Calculated properties

* Cr–Kr pair (neutral atoms, isolated), lowest electronic state found, positive if the Kr end is positive: scalar-relativistic r²SCAN dipole moment (0.25 Å apart) 0.96 D, dipole moment (0.3 Å apart) 1.57 D, dipole moment (0.35 Å apart) 1.62 D, dipole moment (0.4 Å apart) 2.50 D, dipole moment (0.45 Å apart) 1.97 D, dipole moment (0.5 Å apart) 3.43 D
* first transition state in the aqueous cleavage of the Si-N bond of Si(OSiH3)3-NHSiH3 (a cluster model of silicon oxynitride) by HF, 3 further explicit waters, etchant at 1 mol/L, associative path; at this point: Si-F forms and H transfer: ωB97M-V/SMD//B3LYP-D4 Si-N Wiberg bond order (bond to the leaving group) 0.75, intrinsic atomic orbital charge on the central Si 1.85 e, intrinsic atomic orbital charge on the leaving N -1.17 e, Si-F Wiberg bond order (forming bond) 0.22